Simulation summary

Compound	Functional	Height of Mg above the clean surface's top atoms [Å]	Displacement of Mg from the lattice site [Å]	Distance from Mg to the nearest Si [Å]	Distance from Mg to the nearest Mo [Å]	Bader charge of Mg [e]	Largest displacement of a host atom [Å]
Mg_Mo defect at a depth of 2.3 Å in Mo/Si-terminated tetragonal MoSi2(110)	rev-vdW-DF2	-2.08	0.23	2.68	2.97	1.53	0.37